Computed values

Task: estimate the SevenNet-l3i5 (machine-learned potential) result for rutile hafnium oxide [#136].
Answer: energy relative to the P21/c structure 21.41 meV/atom